* ZrMn2B4 in Imm2: WC (remark: doubtful: it includes the strain energy of another functional's geometry) enthalpy of mixing ΔH_mix from the Immm end members Zr3B4 and Mn3B4 147.8 meV/atom